Relaxed structures from a DFT study of interstitial O near the interface of amorphous HfO2 on monolayer WS2

They can include metastable forms and reference structures, such as a clean host or a free molecule. Learned potentials proposed many of the starting structures, and made any amorphous part.

A periodic cell (H8Hf46O97S32W16, charge -1, net moment 1 μB), relaxed in r2SCAN+rVV10:
199
Lattice="12.6808 0 0 0 10.9819 0 0 0 19.6542" pbc="T T T"
S 1.433 1.794 1.401
S 4.556 1.805 1.434
S 7.706 1.793 1.401
S 10.915 1.814 1.361
S 9.318 4.51 1.445
S 12.512 4.524 1.419
S 10.911 7.239 1.397
S 1.414 7.261 1.423
S 7.713 7.255 1.433
S 3.009 10.026 1.425
S 6.144 10.033 1.448
S 9.329 10.024 1.373
S 12.529 10.011 1.352
S 2.997 4.544 1.469
S 6.146 4.521 1.464
S 4.56 7.285 1.474
W 9.329 0.886 2.923
W 12.496 0.871 2.899
W 10.934 9.102 2.917
W 2.986 0.875 2.994
W 6.137 0.875 2.991
W 1.402 3.607 2.998
W 4.57 3.613 3.025
W 7.734 3.607 2.997
W 10.913 3.601 2.986
W 2.986 6.366 3.028
W 6.147 6.358 3.022
W 9.318 6.359 2.98
W 12.501 6.356 2.982
W 1.411 9.101 2.962
W 4.574 9.112 3.018
W 7.742 9.105 2.967
S 1.359 1.764 4.525
S 7.735 1.758 4.525
S 10.838 1.792 4.508
S 10.904 7.295 4.511
S 9.356 10.024 4.467
S 12.497 10.024 4.481
S 4.561 1.777 4.579
S 2.979 4.524 4.589
S 6.164 4.526 4.584
S 9.329 4.536 4.552
S 12.496 4.529 4.56
S 1.386 7.29 4.561
S 4.573 7.286 4.596
S 7.749 7.291 4.556
S 2.97 10.027 4.559
S 6.177 10.026 4.563
O 10.147 1.963 5.954
H 8.849 10.028 6.791
H 11.286 7.113 7.06
O 2.526 1.7 7.186
H 9.015 3.008 7.25
O 12.169 7.202 7.44
O 12.025 10.452 7.4
H 6.392 5.253 7.458
O 9.238 10.542 7.501
O 6.716 6.156 7.614
O 3.679 6.454 7.583
Hf 10.831 0.986 7.667
O 1.683 4.476 7.706
O 4.438 9.423 7.67
O 12.207 2.33 7.824
O 5.395 3.688 7.774
O 1.945 9.443 7.971
Hf 3.196 0.116 8.141
O 8.855 2.673 8.149
O 5.23 0.871 8.165
Hf 3.698 4.602 8.256
O 11.051 4.755 8.44
Hf 1.32 2.555 8.493
Hf 12.671 8.985 8.483
Hf 0.158 5.53 8.626
O 7.487 8.829 8.575
Hf 6.602 2.39 8.726
Hf 3.337 7.982 8.721
Hf 5.886 10.047 9.002
O 1.351 7.224 9.128
Hf 7.186 6.899 9.333
O 7.451 0.504 9.36
O 9.108 6.246 9.448
O 1.562 0.805 9.504
O 10.703 8.66 9.457
Hf 9.055 9.893 9.496
O 10.457 0.519 9.576
O 3.147 3.041 9.601
Hf 9.566 4.23 9.655
O 7.419 4.261 9.655
O 5.261 7.827 9.703
O 3.857 10.427 9.966
O 0.784 4.016 10.123
O 3.624 5.447 10.117
O 12.16 6.317 10.446
O 0.5 9.453 10.423
O 5.915 2.357 10.594
O 11.119 3.043 10.663
O 3.054 7.997 10.93
O 8.458 8.354 10.89
Hf 10.2 7.188 10.967
O 6.155 10.137 11.036
O 8.518 2.514 11.107
O 6.55 6.084 11.199
Hf 0.932 7.62 11.232
Hf 1.057 0.277 11.344
Hf 10.24 1.435 11.386
Hf 2.735 3.874 11.373
Hf 4.61 6.624 11.44
O 8.844 10.78 11.414
O 10.214 5.181 11.462
Hf 7.046 0.909 11.562
Hf 6.808 4.019 11.612
Hf 12.134 4.524 11.71
Hf 4.191 9.866 11.825
O 1.456 5.46 12.009
O 1.745 2.119 12.125
O 4.789 4.316 12.221
O 11.636 8.049 12.162
O 11.981 0.582 12.27
O 2.236 10.187 12.484
O 5.278 8.32 12.568
Hf 8.182 9.167 12.783
O 4.761 0.453 12.887
O 9.233 7.271 13.047
O 6.782 2.376 13.135
O 8.173 4.559 13.102
O 1.478 7.822 13.115
O 3.701 6.417 13.312
O 9.786 1.588 13.382
O 12.283 3.455 13.431
O 7.286 10.833 13.415
O 9.92 9.668 13.553
O 2.707 3.917 13.653
O 12.173 6.026 13.736
Hf 1.733 5.972 14.072
Hf 11.021 7.831 14.083
Hf 11.096 0.209 14.22
Hf 1.297 2.472 14.184
Hf 8.498 2.909 14.346
O 5.994 5.808 14.265
Hf 4.563 4.362 14.447
Hf 8.036 6.172 14.444
Hf 5.01 7.606 14.438
Hf 1.613 9.35 14.433
Hf 5.869 0.779 14.506
O 7.155 8.199 14.471
O 12.243 9.469 14.58
O 1.711 0.433 14.689
O 3.555 8.99 14.9
O 4.7 2.385 15.126
O 9.983 6.086 15.193
Hf 11.532 4.677 15.255
O 12.413 1.617 15.394
O 0.907 4.445 15.387
O 10.164 3.161 15.528
O 1.359 7.43 15.456
O 7.462 1.714 15.62
O 7.824 4.431 15.582
O 3.367 5.632 15.574
O 5.667 10.19 15.739
O 10.121 0.426 15.887
O 9.896 8.63 15.951
O 2.23 2.486 16.149
O 5.223 7.673 16.447
O 11.974 6.426 16.502
O 7.825 6.832 16.535
O 5.265 4.36 16.649
Hf 7.069 8.79 16.641
O 1.623 9.569 16.687
Hf 1.25 0.613 16.756
Hf 3.881 9.407 16.916
Hf 11.191 1.98 17.09
Hf 4.209 2.367 17.125
O 11.802 3.973 17.232
Hf 10.154 7.025 17.16
O 3.315 0.427 17.336
Hf 0.81 7.623 17.324
O 8.035 10.426 17.255
Hf 1.201 3.874 17.352
Hf 7.167 4.97 17.375
O 12.037 0.015 17.457
Hf 3.768 5.863 17.52
Hf 10.218 10.082 17.453
Hf 7.706 1.464 17.579
O 1.604 5.809 17.931
O 3.036 7.802 17.857
O 5.759 1.473 17.965
O 11.594 8.373 17.99
O 0.523 2.096 18.053
O 3.218 3.868 18.113
O 9.715 1.182 18.25
O 7.794 3.349 18.209
O 9.153 5.556 18.238
O 5.636 9.287 18.209
O 8.939 8.405 18.321
O 5.632 6.005 18.558
H 5.846 10.124 18.65
H 9.534 4.777 18.66
H 5.778 6.845 19.013
H 8.766 8.183 19.242

A periodic cell (H8Hf46O97S32W16, charge -2), relaxed in r2SCAN+rVV10:
199
Lattice="12.6808 0 0 0 10.9819 0 0 0 19.6542" pbc="T T T"
S 10.969 7.024 1.449
S 12.568 9.791 1.443
S 1.461 1.555 1.483
S 4.611 1.561 1.496
S 7.779 1.552 1.472
S 10.97 1.557 1.478
S 3.04 4.3 1.518
S 6.198 4.29 1.493
S 9.383 4.274 1.479
S 12.562 4.285 1.481
S 1.465 7.035 1.48
S 7.773 7.036 1.47
S 4.608 7.058 1.512
S 3.051 9.799 1.485
S 6.2 9.8 1.499
S 9.382 9.811 1.47
W 9.375 0.647 3.033
W 12.549 0.627 3.031
W 7.792 3.378 3.042
W 9.373 6.121 3.016
W 12.554 6.122 3.035
W 1.457 8.871 3.03
W 7.79 8.873 3.032
W 10.98 8.867 3.001
W 3.031 0.642 3.061
W 6.204 0.641 3.055
W 1.452 3.376 3.067
W 4.625 3.381 3.071
W 10.971 3.378 3.051
W 3.04 6.131 3.074
W 6.203 6.129 3.052
W 4.625 8.882 3.068
S 1.424 1.537 4.609
S 4.62 1.549 4.631
S 7.793 1.549 4.609
S 10.957 1.537 4.611
S 3.042 4.296 4.641
S 6.218 4.303 4.619
S 9.382 4.307 4.599
S 12.544 4.303 4.62
S 1.445 7.048 4.616
S 7.802 7.045 4.598
S 10.948 7.041 4.562
S 4.632 7.051 4.633
S 3.024 9.79 4.619
S 6.222 9.79 4.625
S 9.394 9.773 4.564
S 12.552 9.769 4.575
H 7.84 3.763 6.768
H 9 10.281 6.793
H 11.282 7.362 6.963
O 2.516 1.85 7.181
O 11.924 10.516 7.315
O 12.155 7.426 7.367
O 12.168 2.423 7.512
O 8.142 3.167 7.465
O 1.546 4.567 7.532
O 3.573 6.549 7.495
O 9.148 10.904 7.512
H 6.366 5.348 7.614
O 4.359 9.495 7.642
O 6.968 6.109 7.726
O 5.249 3.87 7.765
Hf 10.828 1.083 7.918
O 1.883 9.5 7.92
Hf 3.116 0.215 8.12
O 5.14 0.937 8.07
O 10.927 4.967 8.052
Hf 3.51 4.698 8.196
Hf 1.184 2.628 8.457
Hf 0.043 5.646 8.493
O 7.494 8.983 8.506
Hf 12.615 9.16 8.499
Hf 6.403 2.502 8.664
Hf 3.246 8.05 8.675
Hf 5.826 10.122 8.947
Hf 9.395 4.219 9.095
O 1.217 7.274 9.125
O 9.715 2.238 9.256
O 7.326 0.644 9.374
O 1.462 0.816 9.351
Hf 7.201 7.116 9.383
O 10.586 8.589 9.393
Hf 9.047 10.028 9.521
O 3.031 3.13 9.565
O 5.235 7.882 9.575
O 10.855 0.153 9.698
O 7.436 4.035 9.737
O 9.015 6.163 9.744
O 0.7 4.195 9.821
O 3.872 10.573 9.938
O 3.506 5.575 10.029
O 0.495 9.49 10.432
O 11.941 6.194 10.471
O 5.77 2.431 10.624
O 12.203 2.228 10.819
O 3.011 8.111 10.832
O 8.424 8.478 10.839
Hf 10.193 7.313 10.91
O 10.32 3.99 11.002
O 6.159 10.038 10.979
O 6.52 6.167 11.097
Hf 10.248 1.647 11.217
Hf 0.819 7.622 11.2
Hf 0.834 0.487 11.261
Hf 4.565 6.718 11.347
O 8.842 10.935 11.328
Hf 2.858 3.946 11.389
Hf 6.828 0.926 11.479
Hf 12.238 4.181 11.497
Hf 6.79 4.11 11.639
O 8.181 2.442 11.843
Hf 4.072 9.948 11.797
O 1.416 5.372 11.967
O 1.812 2.225 12.135
O 4.736 4.494 12.055
O 11.625 8.111 12.118
O 11.877 0.294 12.32
O 2.174 10.375 12.423
O 5.143 8.379 12.568
O 4.914 0.564 12.726
Hf 8.138 9.3 12.754
O 9.237 7.329 12.937
O 8.289 4.738 12.988
O 1.473 7.892 13.025
O 3.583 6.499 13.127
O 10.022 1.759 13.301
O 7.341 0.073 13.365
O 12.364 3.528 13.44
O 6.313 2.975 13.499
O 9.85 9.72 13.561
O 2.852 3.928 13.707
O 12.197 6.165 13.787
Hf 1.749 6.008 14.015
Hf 8.507 2.957 14.083
O 6.002 5.85 14.114
Hf 11.005 7.885 14.062
Hf 11.074 0.261 14.171
Hf 1.358 2.538 14.193
Hf 1.583 9.437 14.343
Hf 4.79 4.176 14.377
Hf 8.034 6.256 14.368
Hf 4.84 7.518 14.395
O 7.144 8.301 14.4
Hf 5.854 0.858 14.512
O 12.227 9.484 14.602
O 1.732 0.5 14.704
O 3.526 9.073 14.846
O 9.98 6.177 15.146
O 4.531 2.236 15.214
Hf 11.54 4.737 15.179
O 12.407 1.654 15.377
O 10.118 3.256 15.419
O 0.955 4.513 15.373
O 3.532 5.851 15.435
O 1.389 7.486 15.389
O 7.491 1.764 15.481
O 7.838 4.493 15.451
O 5.629 10.286 15.707
O 10.056 0.51 15.869
O 9.888 8.68 15.93
O 2.182 2.52 16.205
O 5.196 7.735 16.398
O 5.293 4.316 16.523
O 11.973 6.465 16.493
O 7.795 6.89 16.488
Hf 7.02 8.832 16.54
O 1.608 9.625 16.649
Hf 1.206 0.662 16.756
Hf 3.844 9.472 16.867
Hf 11.143 2.042 17.014
Hf 10.156 7.073 17.13
Hf 4.179 2.361 17.176
O 11.777 4.022 17.157
Hf 7.19 4.973 17.247
Hf 0.805 7.681 17.242
O 8.011 10.439 17.213
Hf 1.174 3.927 17.344
O 12.002 0.07 17.43
O 3.271 0.463 17.418
Hf 7.745 1.496 17.434
Hf 3.773 5.947 17.407
Hf 10.199 10.13 17.409
O 3.033 7.864 17.827
O 5.809 1.5 17.924
O 1.618 5.874 17.862
O 11.6 8.424 17.961
O 0.465 2.159 18.07
O 7.833 3.371 18.111
O 3.233 3.965 18.06
O 9.698 1.224 18.239
O 9.139 5.599 18.209
O 5.604 9.379 18.154
O 8.974 8.445 18.331
O 5.638 5.975 18.471
H 5.829 10.258 18.495
H 9.514 4.786 18.566
H 5.823 6.82 18.901
H 8.841 8.203 19.251

A periodic cell (H8Hf46O97S32W16, charge +2), relaxed in r2SCAN+rVV10:
199
Lattice="12.6808 0 0 0 10.9819 0 0 0 19.6542" pbc="T T T"
S 1.452 1.526 1.522
S 4.599 1.534 1.534
S 7.758 1.529 1.494
S 10.965 1.526 1.507
S 9.367 4.248 1.507
S 6.179 4.269 1.522
S 12.552 4.251 1.514
S 1.457 7.005 1.52
S 7.76 7.003 1.493
S 10.959 6.99 1.47
S 3.042 9.766 1.519
S 6.181 9.773 1.533
S 9.371 9.774 1.48
S 12.568 9.765 1.475
S 3.028 4.269 1.558
S 4.593 7.025 1.556
W 9.355 0.614 3.035
W 9.358 6.098 3.038
W 7.78 8.84 3.045
W 10.973 8.834 3.012
W 3.019 0.609 3.095
W 6.188 0.619 3.085
W 12.545 0.597 3.069
W 1.44 3.347 3.104
W 4.615 3.353 3.105
W 7.775 3.355 3.062
W 10.952 3.352 3.073
W 3.024 6.096 3.11
W 6.191 6.101 3.083
W 12.538 6.09 3.06
W 1.448 8.843 3.068
W 4.613 8.849 3.102
S 1.429 1.507 4.645
S 7.788 1.528 4.624
S 10.923 1.502 4.609
S 6.213 4.274 4.645
S 9.362 4.279 4.622
S 12.523 4.274 4.637
S 1.426 7.011 4.644
S 7.794 7.021 4.616
S 10.937 7.015 4.577
S 9.389 9.74 4.554
S 12.535 9.738 4.592
S 3.018 9.768 4.637
S 6.221 9.761 4.642
S 4.609 1.521 4.661
S 3.03 4.267 4.67
S 4.622 7.013 4.661
H 8.943 10.043 6.739
O 1.935 10.803 7.112
O 11.949 2.49 7.224
H 8.99 3.417 7.204
H 10.955 7.21 7.24
O 11.705 10.573 7.218
O 2.594 2.525 7.332
H 6.256 5.443 7.419
O 11.885 7.401 7.421
O 8.995 10.769 7.369
O 6.76 6.272 7.519
Hf 10.584 1.149 7.572
O 1.468 4.838 7.634
O 1.695 9.516 7.6
O 3.626 6.497 7.672
O 5.35 3.861 7.811
O 8.887 2.773 7.925
O 4.099 9.891 8.099
O 5.247 1.131 8.208
Hf 0.831 2.936 8.295
Hf 3.52 4.532 8.252
O 11.029 4.891 8.413
Hf 12.375 9.201 8.401
Hf 3.224 0.953 8.487
O 7.493 8.924 8.536
Hf 3.224 8.134 8.629
Hf 6.659 2.627 8.687
Hf 0.068 5.853 8.653
Hf 5.91 10.174 8.874
O 1.199 7.61 9.005
O 7.466 0.629 9.308
O 1.041 1.23 9.266
Hf 7.175 6.949 9.287
O 10.611 8.798 9.431
O 10.42 0.671 9.464
O 9.124 6.411 9.462
O 5.242 7.975 9.549
Hf 8.993 10.026 9.47
O 7.471 4.433 9.588
O 3.147 2.97 9.685
Hf 9.604 4.373 9.699
O 0.603 4.221 9.923
O 3.619 5.426 10.166
O 0.361 9.778 10.235
O 3.083 0.203 10.38
O 5.954 2.526 10.53
O 12.222 6.552 10.548
O 11.128 3.143 10.623
O 2.994 8.232 10.734
O 5.694 10.556 10.787
O 8.403 8.494 10.902
O 8.54 2.636 11.006
Hf 10.183 7.311 11.023
O 6.442 6.175 11.128
Hf 1.106 0.54 11.157
Hf 0.834 8.066 11.2
Hf 4.542 6.883 11.284
Hf 7.063 1.029 11.449
Hf 10.284 1.532 11.365
O 10.256 5.305 11.428
O 8.841 10.894 11.366
Hf 2.969 3.883 11.508
Hf 6.824 4.132 11.604
Hf 12.214 4.63 11.71
Hf 3.955 10.141 11.886
O 1.509 5.266 12.046
O 1.736 2.252 12.127
O 11.998 0.709 12.23
O 11.599 8.313 12.162
O 4.884 4.192 12.333
O 1.921 10.121 12.419
O 5.155 8.541 12.467
Hf 8.23 9.254 12.815
O 9.269 7.346 13.03
O 1.472 7.798 13.035
O 4.44 0.562 13.106
O 6.835 2.383 13.063
O 8.183 4.632 13.072
O 3.729 6.483 13.15
O 7.05 10.811 13.178
O 9.769 1.655 13.333
O 12.256 3.506 13.418
O 12.141 6.09 13.636
O 9.909 9.792 13.597
O 2.808 3.917 13.736
Hf 1.789 6.002 14.008
Hf 11.044 7.894 14.117
Hf 11.149 0.319 14.184
Hf 1.308 2.533 14.179
O 6.002 5.909 14.225
Hf 8.508 2.97 14.334
Hf 4.999 7.699 14.326
Hf 8.03 6.24 14.433
O 7.156 8.274 14.412
Hf 1.573 9.386 14.389
Hf 5.854 0.838 14.472
Hf 4.643 4.405 14.503
O 12.224 9.54 14.607
O 1.689 0.48 14.673
O 3.538 9.068 14.824
O 4.783 2.446 15.198
Hf 11.54 4.726 15.184
O 9.962 6.107 15.174
O 0.923 4.508 15.338
O 12.424 1.702 15.4
O 1.371 7.481 15.383
O 10.157 3.218 15.509
O 3.421 5.764 15.501
O 7.492 1.728 15.567
O 7.77 4.481 15.552
O 5.686 10.266 15.711
O 10.156 0.498 15.866
O 9.901 8.66 15.923
O 2.245 2.531 16.148
O 11.967 6.544 16.367
O 5.213 7.76 16.363
O 7.821 6.891 16.512
Hf 7.053 8.852 16.609
Hf 1.255 0.664 16.741
O 5.265 4.458 16.661
O 1.63 9.617 16.653
Hf 3.87 9.455 16.854
Hf 11.199 2.049 17.084
Hf 10.155 7.056 17.137
Hf 4.21 2.394 17.152
O 11.806 4.062 17.188
O 8.054 10.471 17.222
O 3.319 0.474 17.341
Hf 1.205 3.934 17.315
Hf 0.812 7.683 17.252
Hf 7.169 5.033 17.369
Hf 10.237 10.13 17.403
O 12.049 0.071 17.462
Hf 7.725 1.51 17.536
Hf 3.779 5.936 17.471
O 3.05 7.864 17.832
O 1.597 5.877 17.874
O 5.787 1.518 17.988
O 11.6 8.393 17.98
O 0.519 2.171 18.052
O 3.222 3.945 18.099
O 7.803 3.398 18.188
O 5.627 9.362 18.18
O 9.722 1.233 18.253
O 9.148 5.622 18.279
O 8.955 8.454 18.309
H 5.825 10.239 18.544
H 9.526 4.797 18.608
O 5.642 6.103 18.556
H 5.79 6.993 18.902
H 8.824 8.201 19.227

A periodic cell (H8Hf46O97S32W16), relaxed in r2SCAN+rVV10:
199
Lattice="12.6808 0 0 0 10.9819 0 0 0 19.6542" pbc="T T T"
S 1.427 1.472 1.526
S 4.569 1.479 1.532
S 7.735 1.473 1.491
S 10.945 1.474 1.515
S 3.001 4.215 1.546
S 6.154 4.21 1.513
S 9.35 4.193 1.502
S 12.528 4.201 1.506
S 10.936 6.943 1.464
S 1.43 6.958 1.499
S 4.567 6.975 1.536
S 7.739 6.955 1.483
S 3.016 9.725 1.508
S 6.162 9.726 1.523
S 9.351 9.726 1.483
S 12.542 9.722 1.475
W 9.332 0.561 3.046
W 9.337 6.044 3.034
W 7.755 8.788 3.045
W 10.952 8.784 3.016
W 12.523 0.545 3.079
W 2.997 0.556 3.102
W 6.165 0.563 3.085
W 1.417 3.297 3.1
W 4.586 3.303 3.101
W 7.752 3.302 3.059
W 10.934 3.304 3.077
W 6.169 6.049 3.071
W 12.519 6.043 3.053
W 2.999 6.051 3.093
W 1.43 8.789 3.055
W 4.588 8.8 3.083
S 7.758 1.477 4.63
S 10.899 1.454 4.622
S 6.185 4.226 4.641
S 9.338 4.228 4.623
S 12.507 4.233 4.641
S 1.407 6.968 4.638
S 4.596 6.967 4.65
S 7.768 6.967 4.611
S 10.914 6.961 4.58
S 3.001 9.693 4.646
S 6.188 9.704 4.644
S 9.362 9.681 4.564
S 12.524 9.677 4.602
S 1.403 1.464 4.659
S 4.583 1.47 4.667
S 3.005 4.229 4.668
H 8.941 10.071 6.71
H 11.043 7.304 7.115
O 1.995 10.866 7.148
O 11.934 2.533 7.247
H 8.963 3.436 7.183
O 11.723 10.622 7.232
O 2.603 2.573 7.369
H 6.237 5.462 7.416
O 11.947 7.458 7.415
O 9.005 10.77 7.371
Hf 10.58 1.177 7.54
O 6.752 6.282 7.534
O 1.459 4.869 7.65
O 1.738 9.514 7.639
O 3.629 6.498 7.708
O 5.345 3.885 7.834
O 8.87 2.806 7.92
O 4.138 9.893 8.105
O 5.259 1.143 8.193
Hf 0.826 2.962 8.302
Hf 3.511 4.539 8.27
O 11.022 4.926 8.415
Hf 12.457 9.26 8.377
Hf 3.207 0.944 8.458
O 7.511 8.931 8.54
Hf 0.062 5.887 8.649
Hf 3.22 8.159 8.614
Hf 6.652 2.637 8.674
Hf 5.935 10.196 8.862
O 1.214 7.611 9.048
O 7.481 0.65 9.308
O 1.01 1.288 9.316
Hf 7.174 6.961 9.289
O 10.406 0.712 9.446
O 10.643 8.823 9.437
O 9.126 6.432 9.465
Hf 9.025 10.034 9.453
O 7.474 4.453 9.597
O 5.263 7.987 9.563
O 3.149 3.003 9.728
Hf 9.605 4.395 9.692
O 0.592 4.253 9.928
O 3.626 5.449 10.2
O 0.37 9.803 10.254
O 3.078 0.214 10.37
O 5.965 2.537 10.528
O 11.127 3.169 10.627
O 12.223 6.571 10.561
O 3.011 8.271 10.736
O 5.702 10.575 10.779
O 8.416 8.512 10.903
O 8.547 2.653 11.011
Hf 10.197 7.336 11.008
O 6.449 6.187 11.144
Hf 1.116 0.568 11.165
Hf 0.843 8.09 11.196
Hf 10.29 1.548 11.349
Hf 4.553 6.915 11.274
Hf 7.078 1.039 11.436
O 10.257 5.329 11.426
O 8.855 10.905 11.359
Hf 2.988 3.906 11.524
Hf 6.834 4.141 11.602
Hf 12.215 4.653 11.706
Hf 3.959 10.156 11.866
O 1.508 5.275 12.062
O 12.001 0.732 12.229
O 1.751 2.267 12.154
O 11.607 8.332 12.168
O 4.902 4.18 12.356
O 1.936 10.136 12.43
O 5.161 8.565 12.477
Hf 8.239 9.267 12.809
O 9.277 7.362 13.03
O 1.487 7.812 13.035
O 4.443 0.567 13.105
O 6.849 2.386 13.061
O 8.193 4.642 13.07
O 3.74 6.492 13.143
O 7.057 10.821 13.169
O 9.775 1.669 13.325
O 12.26 3.529 13.423
O 9.915 9.81 13.592
O 12.149 6.113 13.652
O 2.815 3.941 13.757
Hf 1.797 6.019 14.01
Hf 11.048 7.911 14.111
Hf 11.155 0.337 14.174
Hf 1.312 2.554 14.184
O 6.012 5.925 14.225
Hf 8.514 2.977 14.329
Hf 5.002 7.709 14.325
Hf 8.04 6.253 14.428
O 7.165 8.284 14.409
Hf 1.579 9.401 14.388
Hf 5.86 0.846 14.463
Hf 4.653 4.421 14.508
O 12.23 9.559 14.6
O 1.695 0.493 14.676
O 3.536 9.066 14.836
O 4.787 2.455 15.191
Hf 11.547 4.738 15.191
O 9.972 6.12 15.174
O 0.93 4.525 15.347
O 12.428 1.714 15.394
O 1.351 7.496 15.386
O 10.163 3.229 15.506
O 7.776 4.492 15.542
O 3.436 5.8 15.499
O 7.499 1.738 15.565
O 5.689 10.271 15.696
O 10.163 0.508 15.854
O 9.913 8.666 15.911
O 2.248 2.543 16.148
O 11.972 6.53 16.404
O 5.222 7.77 16.362
O 7.832 6.898 16.503
O 5.274 4.468 16.645
Hf 7.055 8.854 16.611
Hf 1.26 0.675 16.74
O 1.631 9.628 16.658
Hf 3.878 9.467 16.856
Hf 11.202 2.055 17.082
Hf 4.216 2.406 17.145
Hf 10.16 7.069 17.14
O 11.812 4.061 17.187
O 8.058 10.479 17.194
O 3.326 0.485 17.33
Hf 1.211 3.944 17.322
Hf 0.816 7.693 17.261
O 12.053 0.082 17.449
Hf 7.186 5.037 17.365
Hf 10.241 10.142 17.395
Hf 7.728 1.512 17.537
Hf 3.788 5.951 17.473
O 3.053 7.875 17.823
O 1.61 5.887 17.867
O 5.788 1.53 17.971
O 0.525 2.175 18.044
O 11.599 8.416 17.964
O 3.232 3.959 18.081
O 9.726 1.23 18.236
O 7.82 3.399 18.165
O 5.63 9.374 18.167
O 9.151 5.626 18.261
O 8.948 8.467 18.29
O 5.658 6.083 18.534
H 5.825 10.231 18.577
H 9.525 4.837 18.671
H 5.811 6.899 19.025
H 8.824 8.27 19.224
